KF·2H<sub>2</sub>O [No. 26] by r²SCAN and r²SCAN+rVV10 (remark: signs depend on the cell's orientation) => electronic part of the linear electro-optic coefficient r<sub>23</sub> 0.03 pm/V, electronic part of the linear electro-optic coefficient r<sub>42</sub> 0.03 pm/V, electronic part of the linear electro-optic coefficient r<sub>33</sub> -0.25 pm/V, electronic part of the linear electro-optic coefficient r<sub>51</sub> -0.14 pm/V, electronic part of the linear electro-optic coefficient r<sub>13</sub> -0.14 pm/V
Hf3ZrO8 [I-42m] by DFT (r2SCAN) (remark: signs depend on the cell's orientation) => electronic part of the linear electro-optic coefficient r<sub>41</sub> -0.09 pm/V, electronic part of the linear electro-optic coefficient r<sub>63</sub> -0.08 pm/V
Cu2ZnSiSe2S2 [Fmm2] by DFT (r2SCAN) (remark: signs depend on the cell's orientation) => electronic part of the linear electro-optic coefficient r<sub>42</sub> -1.08 pm/V, electronic part of the linear electro-optic coefficient r<sub>23</sub> -1.12 pm/V, electronic part of the linear electro-optic coefficient r<sub>51</sub> 0.35 pm/V, electronic part of the linear electro-optic coefficient r<sub>33</sub> -0.83 pm/V, electronic part of the linear electro-optic coefficient r<sub>13</sub> 0.38 pm/V
Ga2TiO5 [P21] by DFT (r2SCAN) (remark: signs depend on the cell's orientation) => electronic part of the linear electro-optic coefficient r<sub>22</sub> -0.14 pm/V, electronic part of the linear electro-optic coefficient r<sub>43</sub> -0.27 pm/V, electronic part of the linear electro-optic coefficient r<sub>52</sub> 0.04 pm/V, electronic part of the linear electro-optic coefficient r<sub>61</sub> -0.25 pm/V, electronic part of the linear electro-optic coefficient r<sub>41</sub> 0.04 pm/V, electronic part of the linear electro-optic coefficient r<sub>12</sub> -0.25 pm/V
CdZn<sub>3</sub>O<sub>4</sub> [No. 31] by DFT (r2SCAN) (remark: signs depend on the cell's orientation) => electronic part of the linear electro-optic coefficient r<sub>33</sub> -7.46 pm/V, electronic part of the linear electro-optic coefficient r<sub>23</sub> 3.41 pm/V, electronic part of the linear electro-optic coefficient r<sub>13</sub> 3.39 pm/V, electronic part of the linear electro-optic coefficient r<sub>42</sub> 3.40 pm/V, electronic part of the linear electro-optic coefficient r<sub>51</sub> 3.39 pm/V
MgGaAlSe4 [I-4] by r²SCAN and r²SCAN+rVV10 (remark: signs depend on the cell's orientation) => electronic part of the linear electro-optic coefficient r<sub>63</sub> -2.25 pm/V, electronic part of the linear electro-optic coefficient r<sub>41</sub> -2.16 pm/V, electronic part of the linear electro-optic coefficient r<sub>13</sub> 0.73 pm/V, electronic part of the linear electro-optic coefficient r<sub>51</sub> 0.70 pm/V
CuAlBr<sub>4</sub> [No. 112] by r²SCAN and r²SCAN+rVV10 (remark: signs depend on the cell's orientation) => electronic part of the linear electro-optic coefficient r<sub>63</sub> 0.10 pm/V, electronic part of the linear electro-optic coefficient r<sub>41</sub> 0.10 pm/V
Cu(C<sub>4</sub>H<sub>4</sub>N<sub>2</sub>)(SCN) [No. 4] by r²SCAN and r²SCAN+rVV10 (remark: signs depend on the cell's orientation) => electronic part of the linear electro-optic coefficient r<sub>32</sub> -4.46 pm/V, electronic part of the linear electro-optic coefficient r<sub>22</sub> 3.83 pm/V, electronic part of the linear electro-optic coefficient r<sub>43</sub> -3.38 pm/V, electronic part of the linear electro-optic coefficient r<sub>12</sub> -1.07 pm/V, electronic part of the linear electro-optic coefficient r<sub>61</sub> -0.65 pm/V, electronic part of the linear electro-optic coefficient r<sub>52</sub> -0.63 pm/V
MgHgTe<sub>2</sub> [No. 115] by r²SCAN and r²SCAN+rVV10 (remark: signs depend on the cell's orientation) => electronic part of the linear electro-optic coefficient r<sub>51</sub> 5.68 pm/V, electronic part of the linear electro-optic coefficient r<sub>13</sub> 5.31 pm/V
sulvanite-type Cu<sub>3</sub>VTe<sub>4</sub> [No. 215] by r²SCAN and r²SCAN+rVV10 (remark: signs depend on the cell's orientation) => electronic part of the linear electro-optic coefficient r<sub>41</sub> 1.08 pm/V
LiGe<sub>2</sub>N<sub>3</sub> [No. 36] by DFT (r2SCAN) (remark: signs depend on the cell's orientation) => electronic part of the linear electro-optic coefficient r<sub>13</sub> -0.77 pm/V, electronic part of the linear electro-optic coefficient r<sub>23</sub> -0.32 pm/V, electronic part of the linear electro-optic coefficient r<sub>51</sub> -0.78 pm/V, electronic part of the linear electro-optic coefficient r<sub>33</sub> 0.75 pm/V, electronic part of the linear electro-optic coefficient r<sub>42</sub> -0.31 pm/V
Ba(BF<sub>4</sub>)F [No. 31] by DFT (r2SCAN) (remark: signs depend on the cell's orientation) => electronic part of the linear electro-optic coefficient r<sub>33</sub> -0.23 pm/V, electronic part of the linear electro-optic coefficient r<sub>51</sub> 0.13 pm/V, electronic part of the linear electro-optic coefficient r<sub>13</sub> 0.13 pm/V, electronic part of the linear electro-optic coefficient r<sub>23</sub> 0.05 pm/V, electronic part of the linear electro-optic coefficient r<sub>42</sub> 0.05 pm/V
MgCdTe2 [Cm] by r²SCAN and r²SCAN+rVV10 (remark: signs depend on the cell's orientation) => electronic part of the linear electro-optic coefficient r<sub>11</sub> 3.36 pm/V, electronic part of the linear electro-optic coefficient r<sub>42</sub> -2.85 pm/V, electronic part of the linear electro-optic coefficient r<sub>23</sub> -2.81 pm/V, electronic part of the linear electro-optic coefficient r<sub>31</sub> -1.90 pm/V, electronic part of the linear electro-optic coefficient r<sub>53</sub> -1.90 pm/V, electronic part of the linear electro-optic coefficient r<sub>21</sub> -1.42 pm/V
AgMg<sub>2</sub>InSe<sub>4</sub> [No. 121] by r²SCAN and r²SCAN+rVV10 (remark: signs depend on the cell's orientation) => electronic part of the linear electro-optic coefficient r<sub>63</sub> 1.47 pm/V, electronic part of the linear electro-optic coefficient r<sub>41</sub> 1.51 pm/V
CdInPS [No. 160] by r²SCAN and r²SCAN+rVV10 (remark: signs depend on the cell's orientation) => electronic part of the linear electro-optic coefficient r<sub>33</sub> -3.30 pm/V, electronic part of the linear electro-optic coefficient r<sub>22</sub> 2.18 pm/V, electronic part of the linear electro-optic coefficient r<sub>51</sub> 1.38 pm/V, electronic part of the linear electro-optic coefficient r<sub>13</sub> 1.30 pm/V
SrCaZnP2 [Cmc21] by DFT (r2SCAN) (remark: signs depend on the cell's orientation) => electronic part of the linear electro-optic coefficient r<sub>33</sub> -0.34 pm/V, electronic part of the linear electro-optic coefficient r<sub>23</sub> -0.23 pm/V, electronic part of the linear electro-optic coefficient r<sub>13</sub> 0.16 pm/V, electronic part of the linear electro-optic coefficient r<sub>42</sub> -0.22 pm/V, electronic part of the linear electro-optic coefficient r<sub>51</sub> 0.16 pm/V